Calculated properties

[rVV10] VNi2Te6 (space group C2/m), at 3 GPa: electronic DOS in a window of about ±0.2 eV centered on the Fermi energy = 0.641 states/eV per atom, spin polarization P close to the Fermi level = 22.93 %, highest spin moment of any atom = 1.580 μ_B
[r2SCAN+rVV10] FeNi9Pd2 (space group P4/mmm): electronic DOS in a window of about ±0.4 eV centered on the Fermi energy = 0.937 states/eV per atom, spin polarization P close to the Fermi level = -69.82 %, highest spin moment of any atom = 3.134 μ_B
[r²SCAN] Na5InF8 (space group C2/m), on the lattice of Ag5InF8: calculated band gap = 5.34 eV
[r²SCAN] Co2Mo (space group I4_1/amd, tetragonal) (remark: doubtful: a missing or small moment may come from starting with too little spin, or none): electronic DOS in a window of about ±0.4 eV centered on the Fermi energy = 1.122 states/eV per atom
[GGA-PBEsol] Sn2Eu3Se2Te3 (space group C2/m, monoclinic): GH = 26.10 GPa, Young's modulus E in the Hill approximation = 65.39 GPa, highest spin moment of any atom = 6.841 μ_B, Poisson's ratio (Voigt–Reuss–Hill average) = 0.253, longitudinal wave velocity of the polycrystalline aggregate = 3.409 km s⁻¹, vt (polycrystal) = 1.961 km s⁻¹
[vdW-DF2] Pb2Li2YCa (space group P-3m1, trigonal) (remark: doubtful: it includes the strain energy of another functional's geometry): ΔHf = -0.48 eV atom⁻¹
[HSEsol] Hf3B4 (space group Immm, orthorhombic), at a pressure of 10 GPa: calculated band gap = 0.00 eV
[MACE-MPA-0 (machine-learned potential)] Au2Cr (space group Pnma, orthorhombic) (remark: not the ground state; without LO-TO splitting): ω_max(Γ) = 203 cm⁻¹
[HISS] PuSi3 (space group Pm-3m, cubic) (remark: not the ground state; doubtful): electronic DOS in a window of about ±0.2 eV centered on the Fermi energy = 0.372 states/eV per atom, GH = 103.4 GPa, Young's modulus E in the Hill approximation = 231.2 GPa, elastic modulus C11 = 191.3 GPa, elastic modulus C12 = 55.56 GPa, elastic modulus C44 = 137.2 GPa
[r²SCAN] CoMnGe (space group P6_3/mmc, hexagonal), uniaxial strain ∥ [11-20]: -1.5% (remark: doubtful): average volume per atom = 12.7 Å³/atom
[r2SCAN+D3(BJ)] Pb4H6Cl10Si4 (space group P-1), at 1.5 GPa: electron band mass = 0.62 m_0
[r²SCAN] PbPtDy (space group F-43m, cubic), lattice parameters set to DyAuPb values: total magnetic moment per atom = 1.69 Bohr magnetons per atom
[r2SCAN+D4] C8H4N2S2 (space group P2_1/c, monoclinic), at a pressure of 4.5 GPa: electron band mass = 3.49 m_0
[HSE12s] In9PdNi5 (space group P31m, trigonal): average volume per atom = 17.9 Å³/atom
[GGA-PBEsol] FeSc3N (space group Pm-3m, cubic): average volume per atom = 16.1 Å³/atom
[GGA-PBEsol] Au4MgCa (space group F-43m, cubic): calculated band gap = 0.00 eV